First-principles data

We ran r2SCAN meta-GGA on ZrBa₂S₂Te₂ in I4/mmm, No. 139 (under uniaxial strain of -3% in the [001] direction) and found that its cell volume per atom is 31.2 Å3/atom.
We ran DFT (PBEsol) on Ni₃Pt₂Co₂ in R3̄m, No. 166 and found that its isotropic aggregate VS is 2.931 km s⁻¹ and its θD^el is 424.6 K.
We ran rev-vdW-DF2 on Ga₅Mn₂Sc in I4/mmm, No. 139 (FM spin arrangement) and found that its magnetization M is 0.54 μB per atom.
When MgHgS2 in C2/c is calculated with DSH, the theoretical Eg^dir is 3.276 eV.